Compound, System, Method, Remark, Result
amorphous Al2O3 with 7.2 OH groups/nm², "surface Al atom (bonded to 5 O, and to N of the adsorbate; 2.0 Å below the adsorbate-free surface's top heavy atom) beside intact adsorbed aniline, surface coverage 0.90 nm⁻²", r2SCAN on r2SCAN+rVV10 geometries, "one small patch, and a learned potential made the glass; the surface is metastable, as it has a lower form", "Bader charge of Al (ground state) 2.51 e; Bader charge of Al (with the core hole, counting its charge) 2.93 e"
Al atom inserted into amorphous TaC, "initially placed in the largest voids and relaxed, averaged over sites", r2SCAN, a learned potential made the glass, Bader charge of Al (at rest) 1.87 e; Bader volume of Al (at rest) 6.7 Å³; magnetic moment of Al (at rest) 0.0 μB; distance from Al to its nearest atom (at rest) 2.02 Å
amorphous InGaZnO4 with 6.9 OH groups/nm², "Al atom (bonded to O and 2 C, and to O of the surface) of intact adsorbed AlMe2(OiPr), surface coverage 0.86 nm⁻²", r2SCAN on r2SCAN+rVV10 geometries, "one small patch, and a learned potential made the glass; the surface is metastable, as it has a lower form; a bond of the surface opens", "Bader charge of Al (ground state) 2.37 e; Bader charge of Al (with the core hole, counting its charge) 2.59 e; adsorbate's gain of Bader electrons with the core hole (which overstates the charge transfer) 0.21"
adsorbate-free Al(111), "surface Al atom (bonded to H and 6 Al; 0.4 Å above the adsorbate-free surface's top heavy atom) beside reacted HBr (split into Br (on Al) and H (on Al)), surface coverage 0.91 nm⁻²", r2SCAN on r2SCAN+rVV10 geometries, other products may be lower, "Bader charge of Al (ground state) 0.89 e; Bader charge of Al (with the core hole, counting its charge) -0.46 e"